Calculated properties

We ran r²SCAN+rVV10 on the reaction CoCp(CO)2 → Co(C5H5)(CO)* + CO (CoCp(CO)2 = dicarbonyl(cyclopentadienyl)cobalt) on amorphous Si3N4 with 4.3 NH2 and 4.3 NH per nm² (1.16 nm² cell) (remark: this method missed its lab check on barriers; a spin crossing wasn't calculated; its edge-sharing tetrahedra may be unusually reactive; its electronic state is in doubt; one patch of a glass that a learned potential made; the slab has a lower form) and found that its energy barrier with respect to the adsorbed state is 1.41 eV and its ΔE‡ relative to the separated reactants is 0.66 eV. When the etch step (*Si)2(*SiF)SiF + HF(g) → (*Si)(*SiF)SiF2 + *SiH (HF breaking the Si-Si back bond; doped with P; P in place of a subsurface Si, two bonds from the site) on F-terminated Si(100)-(2×1) (one F per dimer atom) (in-plane cell area of 1.18 nm²) is calculated with r²SCAN+rVV10 (remark: this method missed its lab check on barriers; a state is metallic, and so sensitive to the k-mesh; for very heavy doping, and the dopant's effect is uncertain by about 0.1 eV), the reaction barrier measured from the adsorbed initial state is 1.64 eV, the saddle-point energy relative to the separated-reactant asymptote is 1.18 eV and the reverse barrier is 1.84 eV. We ran optB88-vdW//r²SCAN+rVV10 on the reaction WF5* + H2 → WHF4* + HF on amorphous Al2O3 with 7.2 OH per nm², carrying the product of O-H* + WF6 → O-WF5* + HF (supercell area of 1.11 nm²) (remark: not checked against measurements; one patch of a glass that a learned potential made; the precursor's own reaction is doubtful; the slab has a lower form) and found that its energy barrier with respect to the adsorbed state is 1.79 eV, its ΔE‡ relative to the separated reactants is 1.63 eV, its reaction energy to the adsorbed products, relative to the separated reactants is 0.79 eV, its overall reaction energy, separated reactants to separated products is 1.63 eV and its desorption energy of the gaseous by-product is 0.83 eV. When the reaction OH* + BuPO3H2 → O2P(OH)Bu* + H2O (BuPO3H2 = butylphosphonic acid) on methylated amorphous SiO2 with 2.8 × 10¹⁴ Si-CH3/cm² and 1.4 × 10¹⁴ OH/cm² (SiOCH model) (supercell area of 1.45 nm²) is calculated with HSE06-D3(BJ)//r²SCAN+rVV10 (remark: r2SCAN+rVV10 missed its lab check on barriers; one patch of a glass that a learned potential made; the slab may have a lower form), the energy barrier with respect to the adsorbed state is 0.85 eV and the ΔE‡ relative to the separated reactants is -0.50 eV. When the reaction AcOH → OAc* + H* (by O-H scission; AcOH = acetic acid) on clean Pt(111) (supercell area of 1.07 nm²) is calculated with RPBE//r²SCAN+rVV10 (remark: r2SCAN+rVV10 missed its lab check on barriers; its electronic state is in doubt), the energy barrier with respect to the adsorbed state is 0.71 eV and the ΔE‡ relative to the separated reactants is 0.78 eV. When the reaction O-H* + Hf(MeCp)2Me2 → O-Hf(MeCp)Me2* + MeCpH (Hf(MeCp)2Me2 = dimethylbis(methylcyclopentadienyl)hafnium) at a full inhibitor layer of aniline (bound by aniline + OH* → C6H6N* + H2O; 4.2 per nm²) on non-crystalline HfO2 with 6.7 surface OH groups per square nanometer (supercell area of 1.19 nm²) is calculated with rev-vdW-DF2//r²SCAN+rVV10 (remark: not checked against measurements; crowded by its periodic images; from a constrained structure, not a true saddle; one patch of a glass that a learned potential made), the energy barrier with respect to the adsorbed state is 6.62 eV. When the reaction SiMe3(NMe2) → SiMe3* + NMe2* (SiMe3(NMe2) = (dimethylamino)trimethylsilane) on non-crystalline InGaZnO4 with 6.9 surface OH groups per square nanometer (supercell area of 1.16 nm²) is calculated with rev-vdW-DF2//r²SCAN+rVV10 (remark: r2SCAN+rVV10 missed its lab check on barriers; a lower path may exist; one patch of a glass that a learned potential made; the slab has a lower form), the energy barrier with respect to the adsorbed state is 0.82 eV and the ΔE‡ relative to the separated reactants is -0.06 eV. When the reaction CoCp(CO)2 → C7H4CoO2* + H* (by C-H scission; CoCp(CO)2 = dicarbonyl(cyclopentadienyl)cobalt) on clean W(110) (supercell area of 1.13 nm²) is calculated with optB88-vdW//r²SCAN+rVV10 (remark: r2SCAN+rVV10 missed its lab check on barriers; the adsorbed molecule has a nearly broken bond), the energy barrier with respect to the adsorbed state is 0.90 eV. When the reaction C2F3O2* → CF3* + CO2 at a full inhibitor layer of CF3COOH (bound by CF3COOH → C2O2F3* + ½ H2; 6.3 per nm²) on clean Ru(0001) (supercell area of 1.57 nm²) is calculated with RPBE//r²SCAN+rVV10 (remark: r2SCAN+rVV10 missed its lab check on layers' densities and losses; other bonds change too), the kinetic barrier is 2.54 eV and the reaction energy with products at infinite separation is -1.37 eV. We ran RPBE//r²SCAN+rVV10 on the reaction PH3(g) → PH2* + H* (dissociative adsorption; PH2 goes to the Ga atom and H to the P atom) at the two atoms of one dimer (bare Ga and bare P) on clean GaP(001) with the (2×4) mixed-dimer reconstruction (surface supercell of 2.36 nm²) (remark: r2SCAN+rVV10 missed its lab check on barriers) and found that its activation energy with respect to the adsorbed reactant is 0.95 eV, its ΔETS with reactants at infinite separation as reference is 0.66 eV and its reverse barrier is 1.21 eV. When the ligand transfer F* + SiCl2(CH3)2 → Cl* + SiFCl(CH3)2, which hands Cl to a top In atom (originally bonded to 3 O and 3 F) on fluorinated (111)-oriented slab of bixbyite In2O3 with 3.4 × 10¹⁴ fluorine atoms per cm² (cell area 1.78 nm²) is calculated with rev-vdW-DF2//r²SCAN+rVV10 (remark: r2SCAN+rVV10 missed its lab check on barriers), the reaction barrier with respect to the adsorbed reactant is 0.84 eV, the saddle-point energy relative to the separated reactants is 0.48 eV, the activation energy of the reverse reaction, measured from the adsorbed products is 1.60 eV and the overall barrier including desorption (largest rise from any state to a later one) is 0.84 eV. When the reaction H* + H* → H2(g) (recombinative desorption) at neighbouring atoms of two dimers in one row (Si-H and Si-H) on hydrogen-passivated silicon (001) 2×1 surface with one buried Ge atom just under the reaction site (surface supercell of 2.36 nm²) is calculated with r²SCAN+rVV10 (remark: this method missed its lab check on barriers), the activation energy barrier (Ea) is 2.33 eV, the reverse reaction barrier relative to the adsorbed product state is 0.05 eV and the overall energy barrier including desorption (largest rise from any state to a later one) is 2.33 eV. We ran r²SCAN+rVV10 on the reaction Mo(NMe2)4 → C8H23MoN4* + H* (by C-H scission, on the surface's metal atoms; Mo(NMe2)4 = tetrakis(dimethylamido)molybdenum) at a full inhibitor layer of aniline (bound by aniline → C6H6N* + ½ H2; 4.5 per nm²) on clean (100) surface of TiN (supercell area of 1.78 nm²) (remark: not checked against measurements; from a constrained structure, not a true saddle; its electronic state is in doubt; the inhibitors move aside, over an unknown barrier) and found that its energy barrier with respect to the adsorbed state is 4.31 eV. We ran rev-vdW-DF2//r²SCAN+rVV10 on the reaction CH3* → CH2* + H* (decomposition of an adsorbed fragment; the group's H moves to a surface Si atom that is two bonds from its site) at two neighbouring top atoms (Si-CH3 and bare Si) on otherwise H-covered (0001) surface of 4H-SiC (surface supercell of 0.98 nm²) (remark: r2SCAN+rVV10 missed its lab check on barriers) and found that its activation energy barrier (Ea) is 1.30 eV and its reverse barrier is 0.66 eV. We ran optB88-vdW//r²SCAN+rVV10 on the reaction Ru(cymene)(chd) → C16H21Ru* + H* (by C-H scission; Ru(cymene)(chd) = (1,3-cyclohexadiene)(p-cymene)ruthenium) on bare (001) face of TiSi2 in the C54 structure (Strukturbericht notation) (supercell area of 1.57 nm²) (remark: r2SCAN+rVV10 missed its lab check on barriers; a higher saddle may lie on the way; the adsorbed molecule has a nearly broken bond; the slab has a lower form) and found that its energy barrier with respect to the adsorbed state is 0.35 eV. We ran rev-vdW-DF2//r²SCAN+rVV10 on the reaction Ru(cymene)(chd) → Ru(cymene)* + chd (Ru(cymene)(chd) = (1,3-cyclohexadiene)(p-cymene)ruthenium) on non-crystalline TiO2 with 4.1 surface OH groups per square nanometer (supercell area of 1.46 nm²) (remark: r2SCAN+rVV10 missed its lab check on barriers; a higher saddle may lie on the way; a lower path may exist; a spin crossing wasn't calculated; one patch of a glass that a learned potential made; the saddle covers only part of the step) and found that its energy barrier with respect to the adsorbed state is 1.93 eV and its ΔE‡ relative to the separated reactants is 0.80 eV.